Simulation summary

RPBE ΔSCF on r²SCAN+rVV10 geometries gives a surface Cu atom (bonded to 8 Cu, and to N of the adsorbate; 0.1 Å above the adsorbate-free surface's top heavy atom) beside intact adsorbed NH3 on pristine copper (100) substrate (coverage 0.99 × 10¹⁴ cm⁻²) an E_B(Cu 2p3/2) (E_F = 0, calibrated to one experimental line) of 932.42 eV and a Cu 2p3/2 CLS relative to the substrate component of -0.39 eV.